DFT results

crystal & system & functional & remark & result \\
\hline
amorphous Ga-Zn oxide (Ga:Zn = 1:2) & Zn atom (bonded to 4 O at 1.89 to 2.02 Å) (the higher in coupling of 2 such), defect-free, quenched sample 7 & r2SCAN & such values missed their lab check; a learned potential made the glass & zinc-67 quadrupolar coupling C_Q 26.3 MHz; η (EFG) 0.69 \\
amorphous Ga-Zn oxide (Ga:Zn = 1:5) & Zn atom (bonded to 4 O and 1 H; to 4 O without the defect; 2.02 Å from the defect) at interstitial H (charge -1; as H on metal; nearest metals Zn at 1.7 Å, Zn at 2.0 Å, Zn at 2.4 Å, Zn at 2.5 Å and Zn at 2.9 Å) & HSE06 on r2SCAN geometries & such values missed their lab check; a learned potential made the glass; usually not the lowest form at this charge & zinc-67 quadrupolar coupling C_Q -17.2 MHz \\
a-InZnO (In:Zn = 1:5) & Zn atom (bonded to 4 O; 2.33 Å from the defect) at an O vacancy (charge +2; the missing O was bonded to 4 Zn; nearest metals Zn at 2.2 Å, Zn at 2.2 Å, Zn at 2.3 Å, Zn at 2.6 Å and In at 2.9 Å) & HSE06 on r2SCAN geometries & such values missed their lab check; a learned potential made the glass & zinc-67 quadrupolar coupling C_Q 24.5 MHz \\
amorphous In-Zn oxide (In:Zn = 1:1) & Zn atom (bonded to 4 O; 3.68 Å from the defect) at an O vacancy (charge 0; the missing O was bonded to 1 In and 2 Zn; nearest metals Zn at 1.4 Å, Zn at 1.7 Å, In at 1.9 Å, Zn at 3.4 Å and Zn at 3.5 Å) & LAK on r2SCAN geometries & such values missed their lab check; a learned potential made the glass; the sign means little, as η is near 1 & zinc-67 quadrupolar coupling C_Q 21.8 MHz \\
amorphous In-Zn oxide (In:Zn = 1:2) & Zn atom (bonded to 4 O at 1.93 to 2.03 Å), defect-free, quenched sample 3 & HSE06 on r2SCAN geometries & such values missed their lab check; a learned potential made the glass & zinc-67 quadrupolar coupling C_Q 25.4 MHz \\
low-density a-InGaZnO₄ (ρ = 5.53 g/cm³) & Zn atom (bonded to 5 O; 2.73 Å from the defect) at two interstitial H from a split H2 (charge 0; as one H on metal and a hydroxyl; the metals nearest to either H are Zn at 1.6 Å, Ga at 2.4 Å, Zn at 2.5 Å, Ga at 2.6 Å and Zn at 2.7 Å) & HSE06 on r2SCAN geometries & such values missed their lab check; a learned potential made the glass & zinc-67 quadrupolar coupling C_Q -23.2 MHz \\
amorphous In-Ga-Zn oxide (In:Ga:Zn = 1:3:6) & Zn atom (bonded to 3 O; to 4 O without the defect; 1.58 Å from the defect) at an O vacancy (charge 0; the missing O was bonded to 2 Ga and 2 Zn; nearest metals Ga at 1.5 Å, Zn at 1.6 Å, Zn at 2.3 Å, Ga at 2.7 Å and Ga at 3.5 Å) & HSE06 on r2SCAN geometries & such values missed their lab check; a learned potential made the glass & zinc-67 quadrupolar coupling C_Q 22.6 MHz \\
a-InZnO (In:Zn = 2:1) & Zn atom (bonded to 4 O; 2.77 Å from the defect) at interstitial H (charge -1; as a hydroxyl; nearest metals Zn at 2.4 Å, In at 2.6 Å, In at 2.7 Å, Zn at 2.8 Å and In at 2.9 Å) & LAK on r2SCAN geometries & such values missed their lab check; a learned potential made the glass; it may ionize in a larger cell; metals trap two of the electrons, and in HSE06 such forms are almost never as stable as charge +1; includes a lasting rearrangement of the glass & zinc-67 quadrupolar coupling C_Q 23.1 MHz \\
In-Ga-Zn oxide (amorphous, 2:3:1 metal atomic ratio) & Zn atom (bonded to 5 O at 1.93 to 2.20 Å), pristine, quenched model 5 & HSE06 on r2SCAN geometries & such values missed their lab check; a learned potential made the glass & zinc-67 quadrupolar coupling C_Q -22.0 MHz \\
a-InZnO (In:Zn = 1:3) & Zn atom (bonded to 4 O; 3.19 Å from the defect) at interstitial H (charge -1; as H on metal; nearest metals In at 1.8 Å, Zn at 2.5 Å, Zn at 2.6 Å, Zn at 2.7 Å and Zn at 3.2 Å) & HSE06 on r2SCAN geometries & such values missed their lab check; a learned potential made the glass; usually not the lowest form at this charge & zinc-67 quadrupolar coupling C_Q -25.5 MHz \\
In-Ga-Zn oxide (amorphous, 2:1:3 metal atomic ratio) & Zn atom (bonded to 4 O; 3.72 Å from the defect) (the lower in coupling of 2 such) at an O vacancy (charge +2; the missing O was bonded to 2 In and 2 Zn; nearest metals In at 2.3 Å, In at 2.6 Å, Zn at 2.7 Å, Zn at 3.0 Å and Zn at 3.1 Å) & r2SCAN & such values missed their lab check; a learned potential made the glass & zinc-67 quadrupolar coupling C_Q -23.5 MHz; η (EFG) 0.34 \\
a-GaZnO (Ga:Zn = 1:1) & Zn atom (bonded to 4 O at 1.97 to 2.20 Å), pristine, quenched model 7 & HSE06 on r2SCAN geometries & such values missed their lab check; a learned potential made the glass & zinc-67 quadrupolar coupling C_Q 36.3 MHz \\
In-Ga-Zn oxide (amorphous, 3:1:1 metal atomic ratio) & Zn atom (bonded to 4 O; 3.11 Å from the defect) at an O vacancy (charge +2; the missing O was bonded to 2 In and 2 Zn; nearest metals In at 2.0 Å, In at 2.2 Å, Zn at 2.6 Å, Zn at 2.9 Å and Zn at 3.1 Å) & HSE06 on r2SCAN geometries & such values missed their lab check; a learned potential made the glass; includes a lasting rearrangement of the glass & zinc-67 quadrupolar coupling C_Q -10.6 MHz \\
In-Ga-Zn oxide (amorphous, 2:1:1 metal atomic ratio) & Zn atom (bonded to 4 O at 1.87 to 2.07 Å), pristine, quenched model 8 & HSE06 on r2SCAN geometries & such values missed their lab check; a learned potential made the glass & zinc-67 quadrupolar coupling C_Q -31.7 MHz \\
a-GaZnO (Ga:Zn = 2:1) & Zn atom (bonded to 4 O; 3.95 Å from the defect) at interstitial H (charge -1; as H on metal; nearest metals Ga at 1.6 Å, Zn at 2.1 Å, Ga at 2.3 Å, Ga at 2.9 Å and Ga at 3.1 Å) & HSE06 on r2SCAN geometries & such values missed their lab check; a learned potential made the glass; usually not the lowest form at this charge; includes a lasting rearrangement of the glass & zinc-67 quadrupolar coupling C_Q 11.2 MHz \\
In-Ga-Zn oxide (amorphous, 1:3:2 metal atomic ratio) & Zn atom (bonded to 4 O; 3.98 Å from the defect) at an O vacancy with one H 2.1 Å away (charge -1; as H on metal; the missing O was bonded to 1 In, 1 Ga and 1 Zn; the metals nearest to the vacant site are Zn at 1.5 Å, Ga at 1.6 Å, In at 2.4 Å, Ga at 3.1 Å and Zn at 3.3 Å) & r2SCAN & such values missed their lab check; a learned potential made the glass; the structure isn't a minimum in HSE06; metals trap two of the electrons, and in HSE06 such forms are almost never as stable as charge +1 & zinc-67 quadrupolar coupling C_Q 13.0 MHz; η (EFG) 0.76 \\